Simulation summary

When SnWS$_2$Se$_2$ (No. 156) is calculated with LDA, the electronic DOS in a window of about ±0.2 eV centered on the Fermi energy is 0.260 states/eV per atom. When Pb$_4$SSe$_2$Te (No. 156) (on the lattice of Hg4SSe2Te) is calculated with PBE, the electronic DOS in a window of about ±0.2 eV centered on the Fermi energy is 0.406 states/eV per atom.